Calculated properties

RhCoNi2Ag2 (Cm) by MACE-MPA-0 (machine-learned potential) (remark: without LO-TO splitting) -> highest zone-center phonon 244 cm⁻¹
C6H8N2 (P21/c), at 1.5 GPa by r²SCAN+D3(BJ) (remark: without LO-TO splitting) -> highest zone-center phonon 3158 cm⁻¹
C2F6Hg2O6S2 (P-1) by r²SCAN+D3(BJ) (remark: without LO-TO splitting) -> highest zone-center phonon 1268 cm⁻¹
FeRh4ZnPb2 (P4/mmm) by GGA-PBEsol (remark: without LO-TO splitting) -> highest zone-center phonon 203 cm⁻¹
B2PN (I-42d) by GGA-PBEsol (remark: without LO-TO splitting) -> highest zone-center phonon 924 cm⁻¹
FePtCo14 (Amm2) by EAM (force field) (remark: without LO-TO splitting) -> highest zone-center phonon 311 cm⁻¹
Al8P5As3 (Amm2) by PET-OMat-S (machine-learned potential) (remark: without LO-TO splitting) -> highest zone-center phonon 444 cm⁻¹
γ-titanium aluminide (P4/mmm), uniaxial strain ∥ [110]: +1.5% by r²SCAN (remark: without LO-TO splitting) -> highest zone-center phonon 316 cm⁻¹
VAu3 (Pm-3m) by SOGGA (remark: without LO-TO splitting) -> highest zone-center phonon 181 cm⁻¹
La2TbAg (I4/mmm) by MACE-MPA-0 (machine-learned potential) (remark: without LO-TO splitting) -> highest zone-center phonon 94 cm⁻¹
Na3Cu3Zn2NiO6 (P31m) by PET-OMat-S (machine-learned potential) (remark: without LO-TO splitting) -> highest zone-center phonon 466 cm⁻¹
CuRhAl4 (Cmmm) by PET-OMat-S (machine-learned potential) (remark: without LO-TO splitting) -> highest zone-center phonon 414 cm⁻¹